- bare, distorted (100) surface of cubic TaN, surface Ta atom (bonded to 5 N, and to F and C of the adsorbate; 0.1 Å below the adsorbate-free surface's top heavy atom) beside reacted hexafluorobutadiene (split into C4F2 (on N and Ta) and 4 × F (on Ta)), coverage 0.65 per nm²: RPBE ΔSCF on r2SCAN+rVV10 geometries (remark: its lab check passed, but had no case like this; the thin slab distorts; the surface is metastable, as it has a lower form; the slab is probably too thin, so it may be 0.4 eV off; its calibration, in a metal, may not carry over; other products may be lower) core-level Ta 4f7/2 binding energy (from the Fermi level, calibrated to one measured line) 24.80 eV